Computed values

LuBeGe (space group P-6m2) | r2SCAN | total magnetic moment per atom: 0.00 Bohr magnetons per atom
Te3Ti (space group P21/m) | r²SCAN+D4 | formation energy per atom: -0.58 eV per atom
KRbTe (0 0 1) surface (space group P4/nmm) | r²SCAN+rVV10 | surface energy per unit area: 0.22 J/m^2
Pd2Sn4Sr (5 1 0) surface (space group Cmcm) | r²SCAN+rVV10 | surface energy per unit area: 0.95 J/m^2